1. KMgAsO₄ [#82]: SevenNet-0 (machine-learned potential) ΔHf -2.0 eV atom⁻¹
2. C₆ClI₂N₃O₆ [#5]: rVV10 ΔHf -0.1 eV atom⁻¹
3. Cd₆SnSiNF [#216]: r²SCAN+SOC ΔHf 0.1 eV atom⁻¹
4. MgSn₅Se₆ [#12]: HSE06 ΔHf -0.5 eV atom⁻¹
5. RhCuSn₃ [#107]: r²SCAN ΔHf 0.0 eV atom⁻¹
6. In₃GaPSb₃ [#6]: r²SCAN ΔHf -0.2 eV atom⁻¹
7. Zn₄PbTe₅ [#166]: r²SCAN ΔHf -0.3 eV atom⁻¹
8. Nb₅Ir [#12]: r²SCAN ΔHf -0.3 eV atom⁻¹
9. Cs4Ta3NbO12 [Im-3m]: HSE06 ΔHf -2.4 eV atom⁻¹
10. Sc₂Al₃SiGe [#2], P-1 order with 100% unlike pairs: LDA (remark: doubtful: it includes the strain energy of another functional's geometry) ΔHf -0.6 eV atom⁻¹
11. VReSe₂Te₂ [#187]: rev-vdW-DF2 ΔHf -0.2 eV atom⁻¹
12. In₃PAs₂ [#119]: SevenNet-0+D3(BJ) (machine-learned potential) ΔHf -0.2 eV atom⁻¹
13. KGaSiS₄ [#82]: HSE06 ΔHf -0.9 eV atom⁻¹
14. ScSe₃ [#63]: rev-vdW-DF2 ΔHf -1.1 eV atom⁻¹
15. SrInAs [#187]: r²SCAN ΔHf -0.7 eV atom⁻¹
16. MgGa6Al [P4/mmm]: PBEsol ΔHf 0.0 eV atom⁻¹
17. Ti₃Ni₂Cu [#164]: r²SCAN ΔHf -0.3 eV atom⁻¹
18. Pb2SnS2Te [P-3m1]: HSE06 (remark: doubtful: it includes the strain energy of another functional's geometry) ΔHf -0.4 eV atom⁻¹
19. MgY₂Zn₂Cd₂ [#2], P-1 order with 29% unlike pairs: PBEsol ΔHf -0.3 eV atom⁻¹
20. Ga7N3As4 [R3m]: MACE-MPA-0 (machine-learned potential) ΔHf -0.1 eV atom⁻¹
21. BiCo₂F₉ [#150]: MS0 (remark: doubtful: it includes the strain energy of another functional's geometry) ΔHf -2.0 eV atom⁻¹
22. CoPt₄Ni₃ [#139]: PET-OMat-S (machine-learned potential) ΔHf -0.1 eV atom⁻¹
23. In₃Al₅As₃Sb₅ [#160]: PET-OMat-S (machine-learned potential) ΔHf -0.2 eV atom⁻¹
24. ScPb [Pnma]: PBEsol ΔHf -0.4 eV atom⁻¹
25. AuGaS₂ [#122]: vdW-DF3-opt2 ΔHf -0.4 eV atom⁻¹
26. W2Ru7Co3 [Pm]: SevenNet-0 (machine-learned potential) ΔHf 0.1 eV atom⁻¹
27. TiPtSe₂Te₂ [#8]: rev-vdW-DF2 ΔHf -0.7 eV atom⁻¹
28. Hf₃Zr₃PtCu [#146]: r²SCAN+rVV10 ΔHf -0.3 eV atom⁻¹
29. Mn₂Co₃Pt₄Ni₃ [#10]: MACE-MPA-0 (machine-learned potential) ΔHf -0.1 eV atom⁻¹
30. Pb₄CdS₂Se₃ [#166]: PBEsol ΔHf -0.5 eV atom⁻¹
31. ZrCo2Al [Fm-3m]: RPA@PBEsol (remark: doubtful: it includes the strain energy of another functional's geometry) ΔHf -0.5 eV atom⁻¹
32. W3Ru2 [R-3m]: MS-B86bl (remark: doubtful: it includes the strain energy of another functional's geometry) ΔHf 0.3 eV atom⁻¹